{"compound": "N_Si near the Si3N4/Si(001) interface", "system": "d_int = 2.1 Å (in Si, from interface #1)", "method": "HSE06", "remark": "one site in one model; shallow levels aren't counted; includes a wider rearrangement of the stack", "thermodynamically stable charge state with the Fermi level at the Si valence band maximum [e]": 1, "stable charge q with the Fermi energy at the bottom of the Si conduction band [e]": -1}
{"compound": "missing O atom near the interface of a Si4O5N2 film on Si(001)", "system": "4.7 angstroms inside the Si4O5N2 (amorphous) from interface 1", "method": "TASK", "remark": "one site in one model; shallow levels aren't counted; the defect moves or rebonds away from this site; its rebonding leaves an atom further out short of a bond", "thermodynamically stable charge state with the Fermi level at the Si valence band maximum [e]": 1, "stable charge q with the Fermi energy at the bottom of the Si conduction band [e]": 0.00}